First-principles data

Calculations on orthorhombic Co1 Nb1 Ru1 Ti1 [Imma] with MACE-MPA-0 (machine-learned potential) yield a Hill-averaged shear modulus G$_{H}$ of 36.58 GPa, a Hill Young's modulus E$_{H}$ of 103.3 GPa and a highest Γ-point phonon frequency of the simulation cell of 233.9 cm⁻¹.
Calculations on monoclinic Al1 Ga2 In1 O6 [Cm] with MACE-MPA-0 (machine-learned potential) yield a Hill-averaged shear modulus G$_{H}$ of 63.13 GPa, a Hill Young's modulus E$_{H}$ of 164.7 GPa, a highest Γ-point phonon frequency of the simulation cell of 693.2 cm⁻¹, an InGa$_{3}$O$_{6}$–InAl$_{3}$O$_{6}$ mixing energy (Cm endmembers as reference) of 5.569 meV atom⁻¹, a Poisson's ratio (Voigt–Reuss–Hill average) of 0.305 and a speed of sound (longitudinal, polycrystalline) of 6.407 km s⁻¹.
With PET-MAD-S 1.6 (machine-learned potential), we obtain for monoclinic Br2 Cl4 Li1 Na5 [C2] a Hill-averaged shear modulus G$_{H}$ of 14.77 GPa, a Hill Young's modulus E$_{H}$ of 37.28 GPa, a highest Γ-point phonon frequency of the simulation cell of 246.7 cm⁻¹, a Li$_{3}$Cl$_{2}$Br–Na$_{3}$Cl$_{2}$Br mixing energy (Immm endmembers as reference) of 8.677 meV atom⁻¹, a Poisson's ratio (Voigt–Reuss–Hill average) of 0.262 and a speed of sound (longitudinal, polycrystalline) of 4.205 km s⁻¹.
With SevenNet-0 (machine-learned potential), we obtain for rhombohedral Hf3 N6 W2 Zr1 [R3] a Hill-averaged shear modulus G$_{H}$ of 103.8 GPa, a Hill Young's modulus E$_{H}$ of 272.8 GPa, an elastic constant C$_{11}$ of 355.3 GPa, an elastic constant C$_{12}$ of 156.5 GPa, an elastic constant C$_{13}$ of 160.8 GPa and an elastic constant C$_{33}$ of 584.5 GPa.